Q: What does DFT (PBEsol) give for Ti3Nb2C4 in No. 12?
A: The V/N is 11.4 Å3/atom.